First-principles data

HfI4 adsorbed on a full inhibitor layer of acetic acid (bound by AcOH + OH* → C2H3O2* + H2O; 3.4 per nm²) on amorphous SiO<sub>2</sub> with 4.1 OH/nm² (in-plane cell area 1.45 nm²) was studied in HSE06-D3(BJ)//r²SCAN+rVV10 (remark: not checked against measurements; one patch of a glass that a learned potential made; the slab has a lower form), where its molecular adsorption energy (negative if bound) equals -1.72 eV.